r2SCAN+D4 gives trigonal MoPoO4(SO4) (space group P3m1, trigonal) a density of 5.29 g/cm³.
DFT-PBE gives orthorhombic KLiSe3 (space group Cmc2_1, orthorhombic) a density of 3.56 g/cm³, an energy above competing phases of 62 meV/atom and a cohesive energy of 2.80 eV/atom.
DFT-r2SCAN predicts that trigonal MgCd2P2 (space group P-3m1, trigonal) has a density of 5.02 g/cm³, an energy above competing phases of 59 meV/atom and a cohesive energy of 2.44 eV/atom.
r2SCAN+rVV10 gives rhombohedral thallium bismuth ditelluride (space group R-3m, rhombohedral) a density of 8.00 g/cm³, an energy above competing phases of -34 meV/atom and a cohesive energy of 2.82 eV/atom. Measurements on it find a density of 8.15 g/cm³ (X-ray density).
DFT-r2SCAN gives rhombohedral Ac2Cu2Se (space group R-3m, rhombohedral) a density of 8.17 g/cm³, an energy above competing phases of 8 meV/atom, a cohesive energy of 4.43 eV/atom and a states at Fermi level of 0.58 per eV per atom.
r2SCAN+rVV10 gives KTaO3 (space group Pm-3m) a density of 7.05 g/cm³ and a cohesive energy of 6.55 eV/atom. In experiments on it, the density is 6.97 g/cm³ (perovskite).
DFT-r2SCAN predicts that tetragonal CsGaF4 (space group P4/mmm, tetragonal) has a density of 4.76 g/cm³, an energy above competing phases of -8 meV/atom and a cohesive energy of 4.20 eV/atom.
r2SCAN+rVV10 predicts that rhombohedral lead diiodide (space group R3m, rhombohedral) has a density of 6.14 g/cm³, an energy above competing phases of 80 meV/atom and a cohesive energy of 2.66 eV/atom. Measurements on PbI2 (P-3m1) find a density of 6.16 g/cm³ (specific gravity) and a cohesive energy of 139.7 kcal/mol, or 2.019 eV per atom.
r2SCAN+rVV10 predicts that KAlH2F2 (space group Pc) has a density of 2.43 g/cm³ and a cohesive energy of 3.81 eV/atom.
r2SCAN+rVV10 gives tetragonal CsLiCl2 (space group P4/nmm, tetragonal) a density of 3.16 g/cm³, an energy above competing phases of 3 meV/atom and a cohesive energy of 3.49 eV/atom.
r2SCAN+rVV10 gives orthorhombic CsCuCl2 (space group Cmcm, orthorhombic) a density of 4.05 g/cm³, an energy above competing phases of 34 meV/atom and a cohesive energy of 3.37 eV/atom.
r2SCAN+rVV10 predicts that cubic PtGeSe (space group P2_13, cubic) has a density of 10.46 g/cm³, an energy above competing phases of 21 meV/atom and a cohesive energy of 4.90 eV/atom. Experimentally, PtGeSe (Pca21) has a density of 10.57 g/cm³ (X-ray density).
DFT-r2SCAN predicts that B2SeS (space group R-3m) has a density of 3.49 g/cm³ and a cohesive energy of 4.78 eV/atom.
r2SCAN+D4 gives rhombohedral Li2BrCl (space group R-3m, rhombohedral) a density of 2.92 g/cm³ and an energy above competing phases of 11 meV/atom.
DFT-r2SCAN predicts that orthorhombic NiPS (space group Pmn2_1, orthorhombic) has a density of 4.63 g/cm³, a cohesive energy of 4.09 eV/atom and a states at Fermi level of 0.491 per eV per atom.
r2SCAN+rVV10 gives trigonal antimony selenide bromide (space group P3m1, trigonal) a density of 5.21 g/cm³, an energy above competing phases of 44 meV/atom and a cohesive energy of 2.78 eV/atom. As measured, SbSeBr (Pnma) has a density of 5.57 g/cm³ (298 K, X-ray).